First-principles data

With PBEsol on HSE06 geometries, we obtain for F on C's site next to Mg on Si's site in 4H-SiC (P63mc) (4H polytype, charge 0, spin 1/2, on the hexagonal site of C and the quasi-cubic site of Si, about C1 symmetry, nucleus: C with 4 Si at 1.85 to 1.90 Å, 1.85 Å from the atom with the most spin) (remark: this charge is never the stable one) an isotropic ¹³C hyperfine coupling a of 7.15 MHz, an axial ¹³C hyperfine coupling b (A∥ = a + 2b) of 4.51 MHz and a net spin on the atom (in its Voronoi cell) of 0.048 electrons.